- Al4In2P2As3Sb (Cm): PBE direction-averaged hole mass mh (harmonic mean) 0.199 m₀
- Al4P3As (R3m), As-site C, 1 in 4: PBE lattice parameter a 3.873 Å, cell parameter along the c axis 38.11 Å, average of the 4 shortest interatomic distances from the doping site 2.016 Å, volumetric strain based on volume per atom -4.065 %